Formula  Case  Method  Remark  Result
amorphous SiO2 with 4.1 OH groups/nm²  surface O atom (bonded to Si, and to Sb of the adsorbate; 0.4 Å below the adsorbate-free surface's top heavy atom; one of 2 alike) beside the adsorbed product of the step O-H* + O-SbCl2* → (O)2SbCl* + HCl (earlier: SbCl3 binds at O-H and loses Cl as HCl), at a coverage of 0.69/nm²  r2SCAN ΔSCF on r2SCAN+rVV10 geometries  its lab check passed, but had no case like this; one small patch, and a learned potential made the glass; the surface is metastable, as it has a lower form; the product may have lower forms  initial-state O 1s chemical shift referenced to the substrate signal -0.29 eV
hydroxylated monoclinic ZrO2(-111), with 4.5 bridging OH per nm²  O atom (in C12H10Co2O6; bonded to C; one of 5 alike) of reacted dicobalt hexacarbonyl tert-butylacetylene (rearranged), coverage 0.75 per nm²  r2SCAN ΔSCF on r2SCAN+rVV10 geometries  not checked against measurements; other products may be lower  initial-state part of the O 1s shift (relative to O bonded to C in gaseous CCTBA) 0.32 eV
amorphous HfO2 bearing 6.7 fluorine atoms per square nanometer  O atom (bonded to C) of intact adsorbed CO2, at a coverage of 0.84/nm²  r2SCAN ΔSCF on r2SCAN+rVV10 geometries  not checked against measurements; one small patch, and a learned potential made the glass; the surface is metastable, as it has a lower form; a bond of the surface opens  O 1s BE shift, initial-state part (reference: O bonded to C in gas-phase CO2) 1.24 eV
hydroxylated α-Al2O3(0001), with 15.3 bridging OH per nm²  O atom (in CH3AlClO3; bonded to 2 O) of the adsorbed product of the step O-AlMeCl* + O3 → O-AlCl(CH2-OOOH)* (earlier: AlMe2Cl monomer binds at O-H and loses Me as CH4), coverage 0.73 per nm²  r2SCAN ΔSCF on r2SCAN+rVV10 geometries  its lab check passed, but had no case like this; the product may have lower forms  initial-state O 1s chemical shift referenced to the substrate signal 4.31 eV